Simulation summary

When La on Si's site in HfSiO4 [I41/amd] is calculated with HSE (remark: less sure for a partly filled d or f shell; a charge may not be stable; the host's gap may be too narrow; not checked against measurements), the transition level ε(0/−) measured from the VBM is 2.21 eV and the transition level ε(0/−) measured down from the CBM is 5.00 eV.

When Br on the O site in ZrHfO4 [Cmmm] (at the 4g position coordinated by 1 Hf and 2 Zr atoms, mean bond length 2.10 Å) is calculated with DD-RSH-CAM (remark: a lower state may be missing; a charge may not be stable; this method missed its lab check), the transition level ε(+/0) measured from the VBM is 5.78 eV, the transition level ε(+/0) measured down from the CBM is 0.67 eV, the transition level ε(0/−) measured from the VBM is 5.84 eV and the transition level ε(0/−) measured down from the CBM is 0.61 eV.